Computed values

a-InGaZnO (In:Ga:Zn = 2:1:2), Ga atom (neighbours O at 1.79, 1.82, 1.84 and 1.90 Å; nearest metal In at 2.83 Å; 2.52 Å from the defect) at an O vacancy (charge +2; the missing O was bonded to 2 In, 1 Ga and 1 Zn; nearest metals Zn at 2.0 Å, Ga at 2.5 Å, In at 2.6 Å, In at 2.7 Å and Ga at 2.8 Å) by LAK on r2SCAN geometries (remark: such values missed their lab check; a learned potential made the glass) → nuclear quadrupole coupling constant C_Q of ⁷¹Ga 18.0 MHz, electric-field-gradient (EFG) asymmetry η 0.85
amorphous In-Ga oxide (In:Ga = 1:1), Ga atom (neighbours O at 1.85, 1.85 and 1.92 Å; H at 1.54 Å; nearest metal In at 3.04 Å; 1.54 Å from the defect) at interstitial H (charge -1; as H on metal; nearest metals Ga at 1.5 Å, Ga at 2.6 Å, Ga at 2.9 Å, In at 2.9 Å and Ga at 3.0 Å) by HSE06 on r2SCAN geometries (remark: such values missed their lab check; a learned potential made the glass; usually not the lowest form at this charge; includes a lasting rearrangement of the glass) → nuclear quadrupole coupling constant C_Q of ⁷¹Ga -24.6 MHz, electric-field-gradient (EFG) asymmetry η 0.29
amorphous oxide of Ga and Zn in the atomic ratio 2:1, Ga atom (bonded to 4 O; 2.70 Å from the defect) at an O vacancy holding one H (charge -1; as H on metal; the missing O was bonded to 3 Ga; nearest metals Ga at 1.2 Å, Ga at 1.8 Å, Ga at 2.8 Å, Ga at 2.9 Å and Zn at 3.5 Å) by HSE06 on r2SCAN geometries (remark: such values missed their lab check; a learned potential made the glass; metals trap two of the electrons; the sign means little, as η is near 1) → nuclear quadrupole coupling constant C_Q of ⁷¹Ga -14.9 MHz
a-InGaZnO (In:Ga:Zn = 1:1:4), Ga atom (bonded to 4 O; 3.26 Å from the defect) at interstitial H (charge -1; as a hydroxyl; nearest metals Zn at 2.3 Å, Zn at 2.5 Å, Zn at 2.5 Å, Zn at 2.6 Å and Ga at 2.9 Å) by HSE06 on r2SCAN geometries (remark: such values missed their lab check; a learned potential made the glass; it may ionize in a larger cell; metals trap two of the electrons, and in HSE06 such forms are almost never as stable as charge +1; includes a lasting rearrangement of the glass) → nuclear quadrupole coupling constant C_Q of ⁷¹Ga -20.8 MHz
a-InGaZnO (In:Ga:Zn = 1:4:1), Ga atom (bonded to 4 O; 3.96 Å from the defect) at an O vacancy (charge 0; the missing O was bonded to 3 Ga; nearest metals Ga at 1.5 Å, Ga at 1.6 Å, Ga at 2.6 Å, Ga at 3.5 Å and Zn at 3.5 Å) by LAK on r2SCAN geometries (remark: such values missed their lab check; a learned potential made the glass; the sign means little, as η is near 1) → nuclear quadrupole coupling constant C_Q of ⁷¹Ga -6.8 MHz
amorphous oxide of In and Ga in the atomic ratio 2:1, Ga atom (bonded to 4 O; 3.67 Å from the defect) at an O vacancy holding one H (charge +1; as H on metal; the missing O was bonded to 4 In; nearest metals In at 2.0 Å, In at 2.3 Å, In at 2.4 Å, In at 2.5 Å and In at 3.3 Å) by HSE06 on r2SCAN geometries (remark: such values missed their lab check; a learned potential made the glass; includes a lasting rearrangement of the glass) → nuclear quadrupole coupling constant C_Q of ⁷¹Ga 13.9 MHz
amorphous oxide of In and Ga in the atomic ratio 1:5, Ga atom (bonded to 4 O; 3.98 Å from the defect) at an O vacancy (charge +2; the missing O was bonded to 3 Ga; nearest metals Ga at 2.2 Å, Ga at 2.6 Å, Ga at 2.9 Å, Ga at 3.1 Å and Ga at 3.1 Å) by LAK on r2SCAN geometries (remark: such values missed their lab check; a learned potential made the glass) → nuclear quadrupole coupling constant C_Q of ⁷¹Ga -17.3 MHz
amorphous oxide of Ga and Zn in the atomic ratio 5:1, Ga atom (bonded to 4 O; 3.79 Å from the defect) at an O vacancy (charge 0; the missing O was bonded to 2 Ga and 1 Zn; nearest metals Zn at 1.6 Å, Ga at 1.7 Å, Ga at 1.7 Å, Ga at 3.2 Å and Ga at 3.7 Å) by LAK on r2SCAN geometries (remark: such values missed their lab check; a learned potential made the glass) → nuclear quadrupole coupling constant C_Q of ⁷¹Ga 18.2 MHz
amorphous Ga2O3, Ga atom (bonded to 5 O; 3.78 Å from the defect) at an O vacancy holding two H (charge 0; as two H on metals; the missing O was bonded to 3 Ga; nearest metals Ga at 1.8 Å, Ga at 1.9 Å, Ga at 2.0 Å, Ga at 2.8 Å and Ga at 3.2 Å) by r2SCAN (remark: such values missed their lab check; a learned potential made the glass) → nuclear quadrupole coupling constant C_Q of ⁷¹Ga -15.7 MHz, electric-field-gradient (EFG) asymmetry η 0.76
amorphous In-Ga oxide (In:Ga = 1:2), Ga atom (bonded to 4 O; to 5 O without the defect; 2.49 Å from the defect) at an O vacancy holding one H (charge +1; as H on metal; the missing O was bonded to 2 In and 2 Ga; nearest metals Ga at 1.9 Å, In at 2.1 Å, In at 2.3 Å, Ga at 2.5 Å and Ga at 3.7 Å) by HSE06 on r2SCAN geometries (remark: such values missed their lab check; a learned potential made the glass; the structure isn't a minimum in HSE06) → nuclear quadrupole coupling constant C_Q of ⁷¹Ga 25.2 MHz
amorphous oxide of Ga and Zn in the atomic ratio 1:2, Ga atom (bonded to 4 O; 2.29 Å from the defect) at interstitial H (charge -1; as a hydroxyl; nearest metals Ga at 2.3 Å, Zn at 2.4 Å, Zn at 2.6 Å, Zn at 2.7 Å and Zn at 3.0 Å) by LAK on r2SCAN geometries (remark: such values missed their lab check; a learned potential made the glass; metals trap two of the electrons, and in HSE06 such forms are almost never as stable as charge +1; includes a lasting rearrangement of the glass) → nuclear quadrupole coupling constant C_Q of ⁷¹Ga 18.6 MHz
amorphous In-Ga-Zn oxide (In:Ga:Zn = 3:2:1), Ga atom (neighbours O at 1.79, 1.80, 1.83 and 1.95 Å; nearest metal In at 3.02 Å; 2.36 Å from the defect) at interstitial H (charge +1; as a hydroxyl; nearest metals Ga at 2.4 Å, In at 2.5 Å, In at 2.8 Å, In at 2.9 Å and In at 3.0 Å) by r2SCAN (remark: such values missed their lab check; a learned potential made the glass) → nuclear quadrupole coupling constant C_Q of ⁷¹Ga 26.9 MHz, electric-field-gradient (EFG) asymmetry η 0.52